{"formula": "alpha-Al2O3", "sg": "R-3c", "case": "Ge on Al's site next to Si on Al's site, charge 0", "xc": "r2SCAN", "remark": "such values missed their lab check", "O 1s core-electron binding energy shift ΔCEBE referenced to defect-free bulk (initial-state model, mean of 3 atoms at a distance of 1.5 Å from the defect centre) [eV]": 0.12, "O 1s core-electron binding energy shift ΔCEBE referenced to defect-free bulk (initial-state model, mean of 3 atoms at a distance of 2.8 Å from the defect centre) [eV]": -0.49, "O 1s core-electron binding energy shift ΔCEBE referenced to defect-free bulk (initial-state model, mean of 3 atoms at a distance of 2.9 Å from the defect centre) [eV]": 0.39, "O 1s core-electron binding energy shift ΔCEBE referenced to defect-free bulk (initial-state model, mean of 2 atoms at a distance of 4.6 Å from the defect centre) [eV]": -0.34}
{"formula": "tetragonal SrTiO3", "sg": "I4/mcm", "case": "vacancy of Ti next to interstitial H, charge -3", "xc": "r2SCAN", "remark": "such values missed their lab check", "O 1s E_B(defective) − E_B(pristine) in the initial-state picture for an atom 1.5 Å from the defect centre [eV]": 0.26, "O 1s E_B(defective) − E_B(pristine) in the initial-state picture for an atom 2.0 Å from the defect centre [eV]": -0.46, "O 1s E_B(defective) − E_B(pristine) in the initial-state picture for an atom 2.1 Å from the defect centre [eV]": -0.49, "O 1s core-electron binding energy shift ΔCEBE referenced to defect-free bulk (initial-state model, mean of 2 atoms at a distance of 2.2 Å from the defect centre) [eV]": -0.54, "O 1s E_B(defective) − E_B(pristine) in the initial-state picture for an atom 2.6 Å from the defect centre [eV]": -0.49}